crystal & symmetry & method & shear modulus [GPa] & Young's modulus [GPa] & lab value \\
\hline
DyTh$_{2}$ & P$\bar{3}$m1, no. 164 & r2SCAN & 34 & 82 & - \\
ZnHf(BO$_{3}$)$_{2}$ & R$\bar{3}$, no. 148 & r2SCAN+rVV10 & 77 & 202 & - \\
TlAgSe & Pnma & r2SCAN+rVV10 & 14 & 39 & - \\
HgCdSeS & R3m, no. 160 & r2SCAN+rVV10 & 14 & 39 & - \\
SrMgF$_{4}$ & P2$_{1}$, no. 4 & r2SCAN & 37 & 96 & - \\
Gd2Mo3O12 & C2/c & r2SCAN & 29 & 78 & - \\
HfSiSe & P4/nmm & r2SCAN+rVV10 & 72 & 178 & - \\
Ag2GaBSe4 & I-4 & r2SCAN & 15 & 43 & - \\
Li$_{2}$CaGd$_{3}$Ru$_{2}$O$_{12}$ & P1, no. 1 & r2SCAN & 62 & 161 & - \\
TaRhSi & Pnma & r2SCAN+rVV10 & 135 & 345 & - \\
Hf$_{11}$N$_{12}$ & P$\bar{1}$, no. 2 & r2SCAN & 176 & 431 & - \\
Pd5Al & Pnma & r2SCAN & 54 & 147 & - \\
Pd$_{2}$AuBi & Pmma, no. 51 & r2SCAN+rVV10 & 25 & 70 & - \\
In$_{2}$SnSe & P$\bar{3}$m1, no. 164 & r2SCAN+rVV10 & 7 & 21 & - \\
Zr3Te2 & I4/mmm & r2SCAN+rVV10 & 38 & 92 & - \\
Sr$_{2}$PdAl$_{3}$ & Cm, no. 8 & r2SCAN & 27 & 67 & - \\
LaNiGe$_{2}$ & Cmcm, no. 63 & r2SCAN+rVV10 & 58 & 148 & - \\
Cu$_{2}$Al$_{2}$Se$_{3}$S & C2, no. 5 & r2SCAN+rVV10 & 33 & 86 & - \\
monetite (CaHPO$_{4}$) & P1, no. 1 & r2SCAN & 43 & 109 & - \\
CaAgBi & P6$_{3}$mc, no. 186 & r2SCAN & 26 & 67 & - \\
FeGe2 & I4/mcm & PBEsol & 93 & 230 & - \\
FeO & I$\bar{4}$m2, no. 119 & r2SCAN+U & 29 & 80 & FeO (wüstite, Fm-3m): shear modulus = 47 GPa (298 K, polycrystalline average) \\
Pd$_{4}$Ge & P$\bar{1}$, no. 2 & r2SCAN & 36 & 101 & - \\
Ni$_{15}$Ti$_{4}$O$_{24}$ & P$\bar{3}$m1, no. 164 & r2SCAN+U & 81 & 213 & - \\